DFT results

## Hf24ZrSi7O64 (P-42m)
HSE06 hybrid DFT results
theoretical E_g: 6.3 eV